Computed values

compound	symmetry	system	functional	result
Ga3AlSb4	P-43m	-	HSE06 with spin-orbit coupling	calculated band gap 0.8 eV
Ti2ReBe	Pmma	-	PBEsol	volume 14 Å3/atom
SrMg2As2	P63/mmc	-	HSE06	calculated min. direct gap 1.98 eV
HoOs2B2	Fddd	-	r2SCAN	heat of formation -0.5 eV per atom
ScGaTe3	Pnma	-	r2SCAN	bulk modulus B 24 GPa
double perovskite calcium orthotellurate	-	-	HSE06	calculated band gap 5.5 eV
Cs2Cu2SnSe2S2	C2/m	-	r²SCAN+rVV10	bulk modulus B 33 GPa
Al2TeS4	I4/m	-	r2SCAN	volume 24 Å3/atom
Y3Zr2Sn2Sb	Cmcm	(110) surface plane	r2SCAN	E_surf 1.2 J/m^2
Ta3W2Ni4	I4/mmm	-	r2SCAN	modulus of rigidity 105 GPa; modulus of elasticity 276 GPa
Be2SiC2	P42/nmc	(102) surface	r2SCAN	E_surf 1.6 J/m^2
Mg2IrSi	R3m	-	r2SCAN	volume 17 Å3/atom
BaSc35As25S10	Pmm2	-	r2SCAN	bulk modulus B 90 GPa
CrB-type ThCo	-	(010) surface plane, spin polarisation off	r2SCAN	E_surf 1.0 J/m^2
Fe9Zn	Cmmm	-	r2SCAN	volume 12 Å3/atom
OsIrAl3	I4mm	-	r2SCAN	net spin moment 0.0 μB/atom
MgAl2ZrN4	R-3m	-	HSE06	calculated band gap 2.7 eV
ScTaRu2	Fm-3m	neutral missing tantalum atom	r2SCAN	net moment change per monovacancy (ΔM_vac) 0.00 Bohr magnetons
RbSc3Th2Se6	P-3m1	(01-13) surface	r2SCAN	vacuum work function 2.9 eV
Zr11Ge5O32	P-4	-	r2SCAN	heat of formation -3.1 eV per atom
CoGe2	Fm-3m	(110) surface, no spin	r2SCAN	vacuum work function 4.8 eV
ZnCoSe2	I-42d	-	r²SCAN+rVV10	heat of formation -0.5 eV per atom
KCo2S2	I4/mmm	-	r2SCAN	modulus of rigidity 30 GPa; modulus of elasticity 77 GPa
ScMgHfGaB5	P-3m1	-	r2SCAN	net spin moment 0.0 μB/atom